First-principles data

Calculations on orthorhombic CdMgTe2 (Amm2) (+2% [010] uniaxial strain) with WC yield a computed direct gap Eg,dir of 1.225 eV.

Calculations on hexagonal YKO2 (P63/mmc) (under 10 GPa) with r2SCAN yield a computed direct gap Eg,dir of 4.868 eV.